Computed values

MoF2* dissociation to MoF* + F* at the (321) surface of molybdenum
functional: rev-vdW-DF2
molybdenum-fluorine distance in the activated complex (bond being broken): 2.54 angstrom
TS imaginary mode frequency with a frozen slab (absolute value): 64 cm-1
net Bader charge of the adsorbate at the transition state: -0.99 e
zero-point energy correction to the forward activation energy: -0.01 eV

MoNF4* dissociation to MoNF3* and F* on the Mo/N termination of β-Mo2N(001)
functional: rev-vdW-DF2
remark: the barrier may be too low, as DFT didn't follow the whole path
molybdenum-fluorine distance in the activated complex (bond being broken): 3.36 angstrom
TS imaginary mode frequency with a frozen slab (absolute value): 98 cm-1
net Bader charge of the adsorbate at the transition state: -1.85 e
zero-point energy correction to the forward activation energy: -0.01 eV